## InZn2AgTe4 [I-4]
r2SCAN+rVV10 results
remark: no self-trapped carrier was found
energy gain upon hole self-trapping: 0.00 eV

## Zr6Sb2N(40-1) surface [C2/m]
r2SCAN meta-GGA results
work function Φ: 4.09 eV